With r2SCAN meta-GGA, we obtain for a freestanding [100]-oriented nanowire, 0.76 nm in diameter, of hafnium nitride (No. 225) (Hf9N9 per period, 18 atoms in total) (remark: not checked against measurements) an energy per atom relative to the bulk crystal at 0 K of 0.806 eV atom⁻¹ and a surface excess energy based on nominal area at 0 K of 2.15 J/m^2.
With RPBE on rescaled r²SCAN geometries, we obtain for a free-standing 1.15 nm diameter [2-1-10] nanowire of Ni2Al3 (P-3m1) (31 atoms per repeat, as Al19Ni12) (remark: not checked against measurements) an energy per atom relative to the bulk crystal at 0 K (excess atoms referenced to Al metal) of 0.543 eV atom⁻¹ and an excess energy per unit nominal surface area at 0 K with metallic aluminum as the reference for surplus atoms of 1.80 J/m^2.
With PBEsol on rescaled r²SCAN geometries, we obtain for a free-standing (11-20) slab, 0.41 nm thick, of Al3Cu2 (No. 164) (2-layer slab) (remark: not checked against measurements) an energy per atom relative to the bulk crystal at 0 K of 0.515 eV atom⁻¹ and a surface excess energy based on nominal area at 0 K of 1.17 J/m^2.